Computed values

With a mean-field microkinetic model on RPBE//rev-vdW-DF2 (worse than guessing on published processes), we obtain for plasma-free ALD of Cu metal on Cu(111) with [CuI]3 and HCOOH (doses: 10 Pa for 2 s then 100 Pa for 10 s, with 5 s purges) (remark: this model missed its lab check; growth may be false or begin too cold, as the functionals may put it too far downhill; no growth of Cu) a net Cu loading per cycle at T = 100 °C of 0.00 atoms/nm² and a net Cu loading per cycle at T = 200 °C of 0.00 atoms/nm².